First-principles data

Within B3LYP-D4/C-PCM with 12 explicit outer waters, aqueous [B(H3SiO4)(OH)2] (trigonal planar, singlet, ligand bound by 1 O, protonated at O ×3; ligand, in any protonation state: silicate) is found to have a mean bond length from B to the ligand's O of 1.375 Å, a mean bond length from B to hydroxide of 1.369 Å, a number of hydrogen bonds donated to the outer waters of 5 and a number of hydrogen bonds accepted from the outer waters of 5.